First-principles data

[HSE06] InAl4P5 [I-4, No. 82]: calculated widest gap in the density of states around EF = 2.355 eV, calculated energy separation between the highest filled and lowest empty states = 2.355 eV